formula; symmetry; case; theory; result
Al2Ga3InN6; Pm; uniaxial strain ε = +1% along [010]; PBEsol; mean atomic volume 12 Å^3/atom
Nb2TaP3; P-3m1; -; LAK; density of electronic states g(E) within roughly 0.2 eV on either side of the Fermi level 0.677 states/eV per atom
hafnium disulfide; -; atomically thin sheet; HSE06; ionization potential 7.0 eV
TiHf2GeO8; P2/m; -; HSE06; computed bandgap 3.8 eV